Calculated properties

* Ra2Cu2CmNbO8 in P4/mmm: r2SCAN+U E_f -2.6 eV/atom
* yttrium cobalt chloride (Y7CoCl12) in R-3: HSE06 theoretical bandgap 0.8 eV
* lanthanum manganese silver germanide (LaMnAgGe2) in I-4m2: r²SCAN unsigned quadrupole coupling constant (QCC) of Ge 41.8 MHz, highest ν_NQR(Ge) 6.67 MHz
* CrRh2 intermetallic in P63/mmc: r²SCAN magnetic moment 0.0 μB per atom